Simulation summary

| compound | space group | functional | ab-plane effective electron mass [m0] | electron mass parallel to the c-axis [m0] |
|---|---|---|---|---|
| Tb7RhBr12 | R-3, No. 148 | r2SCAN+rVV10 | 4.4 | 1.8 |
| BaZnOTe | P6_3mc, No. 186 | r2SCAN+rVV10 | 0.14 | 0.97 |